Computed values

According to HSE06, the (010) face of Al2InB2As5 (Cm) (3.8-Å-thick slab) has a mean nearest-neighbour distance of 2.176 angstrom, a vertical distance between the film's topmost and bottommost nuclei of 3.397 angstrom and a minimum interatomic distance of 1.981 angstrom.
According to HSE06+D3, a sheet of TeS2 (C2) (1 layer) has a mean nearest-neighbour distance of 2.175 angstrom, a thickness t measured between outermost atomic centres of 1.532 angstrom, a length of lattice vector a of 4.337 angstrom and a b of 4.801 angstrom.
At the PBEsol level, the (110) face of PdCo5 (P4/mmm) (7.2-Å-thick slab) shows a mean nearest-neighbour distance of 2.376 angstrom, a vertical distance between the film's topmost and bottommost nuclei of 5.815 angstrom and a minimum interatomic distance of 2.324 angstrom.
At the rVV10 level, a 2D form of CuAsO2 (P-1) (N = 3 layers) shows a mean nearest-neighbour distance of 1.845 angstrom, a thickness t measured between outermost atomic centres of 9.216 angstrom and an average layer-to-layer distance of 3.824 angstrom.